Q: What does r²SCAN on HSE06 geometries give for substitutional Nb on the Hf site in monoclinic HfO2 (P21/c, No. 14) (charge 0, spin 1/2, about C1 symmetry, nucleus: O with 1 Nb at 2.04 Å and 2 Hf at 2.04 to 2.14 Å, 2.04 Å from the atom with the most spin)?
A: The oxygen-17 quadrupole coupling constant (QCC) is -1.36 MHz and the ∫(ρ↑ − ρ↓) dV over the atom's Voronoi cell is 0.032 electrons.

Task: estimate the r²SCAN on HSE06 geometries result for a Ga–Si defect pair (Ga_Al–Si_Al) in sapphire (Al2O3) (charge 0, spin 1/2, about C3 symmetry, nucleus: O with 4 Al at 1.82 to 2.02 Å, 4.17 Å from the atom with the most spin, mean of 3 alike) (remark: this charge is never the stable one; the sign means little, as η is near 1).
Answer: oxygen-17 quadrupole coupling constant (QCC) 2.07 MHz

Q: What does r²SCAN on HSE06 geometries give for a C–Sc defect pair (C_O–Sc_Zr) in m-ZrO2 (charge +1, spin 1, on the O site with 3 Zr at a mean 2.09 Å, about C1 symmetry, nucleus: O with 1 C at 1.31 Å, 1 Sc at 2.18 Å and 2 Zr at 2.22 to 2.86 Å, 1.31 Å from the atom with the most spin)?
A: The oxygen-17 quadrupole coupling constant (QCC) is -5.57 MHz and the ∫(ρ↑ − ρ↓) dV over the atom's Voronoi cell is 0.265 electrons.